Simulation summary

Compound & Space group & Case & measured & Method & Remark & Result \\
\hline
MgCo$_2$Ge & P4/mmm & - & - & DFT-PBEsol & without LO-TO splitting & maximum zone-center phonon frequency (no LO-TO splitting) 389 cm^-1 \\
CaBi2O6 & P-31m & - & - & DFT (r2SCAN) & - & V/N 15 Å³/atom \\
AgCu$_4$AuSn$_2$ & Pmm2 & - & - & DFT-PBEsol & - & V/N 15 Å³/atom \\
SrZn$_2$O$_3$ & Immm & - & - & DFT (LDA) & - & V/N 12 Å³/atom \\
Pb2LaNbO6 & C2/m & - & - & DFT-PBEsol & - & onset energy of strong light absorption (abs. coeff. 10/μm) 3.102 eV; optical reflectivity at a wavelength of 589 nm 23.48 %; index of refraction n for 589 nm light 2.880; k at 589 nm 0.029; index of refraction n for 193 nm light 1.872; k at 193 nm 1.656 \\
C4H6N2S2Ge & Pmmn & on the lattice of C4H6N2S2Sn & - & PBEsol+D3(BJ) & - & computed smallest valence-to-conduction band gap at the same k-point 3.508 eV \\
UO$_3$ & P2$_1$2$_1$2$_1$ & - & UO3 (phase not stated): formation enthalpy -294 kcal/mol (298 K) & SevenNet-0 (machine-learned potential) & - & formation enthalpy -3.1 eV/atom \\
CaCd$_3$Se$_2$Te$_2$ & P3m1 & - & - & DFT-PBEsol & - & formation enthalpy -0.7 eV/atom \\
MgZn$_2$S$_2$Se & I4mm & - & - & PET-OMAD-S (machine-learned potential) & - & Hill-averaged shear modulus G$_H$ 29.14 GPa; E$_{VRH}$ 75.77 GPa; stiffness matrix element C11 159.3 GPa; stiffness matrix element C12 46.39 GPa; stiffness matrix element C13 42.76 GPa; stiffness matrix element C33 58.47 GPa \\
Mo$_2$Co & I4/mcm & uniaxial strain ∥ [110]: -2.25% & - & WC & - & density of electronic states g(E) within roughly 0.2 eV on either side of the Fermi level 1.096 states/eV per atom \\
Hg$_2$Cd$_3$Te$_5$ & R3m & - & - & hybrid DFT (HSE06) & - & computed E$_{gap}$ 0.7 eV \\
Ti$_2$Br$_5$Cl & Amm2 & at the lattice parameters of Zr$_2$Br$_5$Cl & - & r2SCAN+D3(BJ) & doubtful: two programs disagree under rVV10 & total magnetic moment per atom 0.2 μB/atom \\
SrCaPtCuAl$_4$ & C2 & C2 atomic arrangement & - & hybrid DFT (HSE06) & doubtful: it includes the strain energy of another functional's geometry & formation enthalpy -0.6 eV/atom \\
Pd$_5$Bi & Cmme & uniaxial strain ∥ [100]: +1.5% & - & hybrid DFT (HSE06) & - & V/N 16 Å³/atom \\
LiCaFe2F7 & Imma & - & - & PBE+U & - & total magnetic moment per atom 0.0 μB/atom \\
CdGa$_4$Sb$_4$Se & R3m & -0.8% equibiaxial strain in (0001) & - & PET-MAD-S 1.6 (machine-learned potential) & - & E$_{strain}$ 1.188 meV/atom; average of the two in-plane principal stresses (tension taken as positive) -0.838 GPa \\